{"formula": "cubic VIrAl2", "sg": "No. 225", "xc": "r2SCAN", "bare Drude plasma energy [eV]": 5.18, "lowest bulk plasmon energy [eV]": 21.35, "solar absorptance at zero transmittance [%]": 52, "visible light transmittance of a 10 nm film [%]": 47, "average interband dielectric loss factor ε″ over the 800–2500 nm band": 12}
{"formula": "gamma-Cu3Sn", "sg": "No. 225", "xc": "r2SCAN", "bare Drude plasma energy [eV]": 7.85, "lowest bulk plasmon energy [eV]": 13.57, "solar absorptance at zero transmittance [%]": 31, "visible light transmittance of a 10 nm film [%]": 17, "average interband dielectric loss factor ε″ over the 800–2500 nm band": 4.0}